First-principles data

LaYMoO6 in Aea2 | HSE06 | theoretical minimum direct band gap 3.87 eV